Computed values

MnFe2Pt3 in P4/mmm
functional: DFT-PBEsol
remark: not the ground state
volume: 14.0 Å³ per atom